Q: What does DFT-r2SCAN give for Eu3H3O8V [P2_1/m, no. 11]?
A: The ΔEf is -2.57 eV per atom.

Task: estimate the DFT-r2SCAN result for Ca2PtZn2 [C2/m, no. 12].
Answer: ⟨q_Bader⟩(Ca) 1.36 e, ⟨q_Bader⟩(Pt) -1.70 e and ⟨q_Bader⟩(Zn) -0.51 e

Q: What does DFT-r2SCAN give for CSbSc4Si [Cmcm, no. 63]?
A: The ε2 at 3 eV excluding the intraband (Drude) term is 13 and the ε2 at 5 eV excluding the intraband (Drude) term is 8.3.

Q: What does r²SCAN+U give for CaCs3Np2O9 [P3m1, no. 156]?
A: The calculated bandgap is 1.37 eV.

Q: What does DFT-r2SCAN give for AuPd2Pt3 [C2/m, no. 12]?
A: The bare Drude plasma energy is 5.27 eV, the minimum principal-axis bare plasma energy ħω_p,min is 4.98 eV, the LSPR quality factor −ε′/ε″ (λ = 633 nm) is 1.0, the solar absorptance of an opaque sample is 23 %, the light transmittance τv of a 10 nm layer is 22 % and the hyperbolic window width is 0.00 eV.

Task: estimate the DFT-r2SCAN result for Al6Cu6Hf [Immm, no. 71].
Answer: Drude plasma frequency 5.10 eV, rms band velocity at the Fermi level 6.83 ×10⁵ m/s, ρ0 × λ 13.8 ×10⁻¹⁶ Ω m², lowest Drude plasma frequency 4.68 eV, Drude plasma energy (maximum over directions) 5.70 eV and electrical resistivity times electron mean free path (ρ·λ) for transport along the best axis 11.1 ×10⁻¹⁶ Ω m²

Q: What does DFT-r2SCAN give for B3CsO7Si [Pna2_1, no. 33]?
A: The stiffness matrix element C11 is 67.4 GPa, the stiffness matrix element C12 is 18.3 GPa, the stiffness matrix element C13 is 22.5 GPa, the stiffness matrix element C22 is 27.0 GPa, the stiffness matrix element C23 is 16.7 GPa and the stiffness matrix element C33 is 126 GPa.

Task: estimate the DFT-r2SCAN result for NOSc6Sn2 [Fm-3m, no. 225].
Answer: g(EF) 0.73 per eV per atom

Q: What does r²SCAN+rVV10 give for Cl6In2ScTl [R-3, no. 148]?
A: The absolute value of eQV_zz/h at the chlorine nucleus is 7.64 MHz and the position of the highest-frequency peak in the chlorine NQR spectrum is 4.40 MHz.

Q: What does DFT-r2SCAN give for Hf2NiSi2 [P4/mbm, no. 127]?
A: The ε1 at 633 nm is 0.33 and the Im(ε) at 633 nm is 23.

Task: estimate the DFT-r2SCAN result for RuSc3 [Immm, no. 71].
Answer: mean imaginary part of the interband dielectric function from 800 to 2500 nm 28

Q: What does DFT-r2SCAN give for AsC2SeTi4 [P-6m2, no. 187]?
A: The volume is 13.3 Å³ per atom.